Simulation summary

According to HSE06+BSE, α-krypton difluoride (at 2 GPa) has a binding energy of the lowest Q = 0 exciton of 4.025 eV and an energy of the first bright exciton of 2.459 eV.
According to HSE06+BSE, GdVO4 (I41/amd) (remark: doubtful) has a binding energy of the lowest Q = 0 exciton of 1.351 eV and an index of refraction at 589 nm (excitons included) of 2.149.
At the HSE06+BSE level, CClF3 (Cmc21) (at 3 GPa) shows a binding energy of the lowest Q = 0 exciton of 3.744 eV, an energy of the first bright exciton of 7.183 eV and an index of refraction at 589 nm (excitons included) of 1.578.
At the HSE06+BSE level, Rb2LiAsF6 (Fm-3m) shows a binding energy of the lowest Q = 0 exciton of 1.617 eV, an energy of the first bright exciton of 4.651 eV and an index of refraction at 589 nm (excitons included) of 1.706.
According to HSE06+BSE, C10H16O5 (P1) has a binding energy of the lowest Q = 0 exciton of 1.686 eV, an energy of the first bright exciton of 5.928 eV and an index of refraction at 589 nm (excitons included) of 1.667.
At the HSE06+BSE level, CH3Cl (Cmc2_1) (at 6 GPa) shows a binding energy of the lowest Q = 0 exciton of 2.019 eV, an energy of the first bright exciton of 6.761 eV and an index of refraction at 589 nm (excitons included) of 1.856.
According to HSE06+BSE, C4H11NO2Te (Pmn2_1) (at 3 GPa) has a binding energy of the lowest Q = 0 exciton of 0.879 eV and an index of refraction at 589 nm (excitons included) of 1.966.
At the HSE06+BSE level, C8H7NO2 (P2_1) shows a binding energy of the lowest Q = 0 exciton of 2.401 eV and an energy of the first bright exciton of 2.476 eV.
According to HSE06+BSE, chromium sulfide chloride (P3m1) (at 4 GPa) has a binding energy of the lowest Q = 0 exciton of 0.859 eV and an energy of the first bright exciton of 2.668 eV.
According to HSE06+BSE, krypton (Fm-3m) has a binding energy of the lowest Q = 0 exciton of 2.006 eV, an energy of the first bright exciton of 6.644 eV and an index of refraction at 589 nm (excitons included) of 1.480. Measurements on Kr (fcc, Fm-3m) find an exciton binding energy of 1.53 eV (Wannier series Rydberg, fitted for n >= 2). Measurements on Kr (solid, Fm-3m) find a refractive index of 1.367 (at 589 nm, 67 K).
According to HSE06+BSE, Ba2LaNbO6 (C2/m) (+3% uniaxial strain along [010]) (remark: doubtful) has a binding energy of the lowest Q = 0 exciton of 0.622 eV and an index of refraction at 589 nm (excitons included) of 2.231.
According to HSE06+BSE, Sc2S3 (R-3m) has a binding energy of the lowest Q = 0 exciton of 0.298 eV, an energy of the first bright exciton of 2.910 eV, an onset of the high-absorption region (α ≥ 10/μm) of 2.802 eV, a reflectance R at λ = 589 nm of 24.54 % and an index of refraction at 589 nm of 2.963.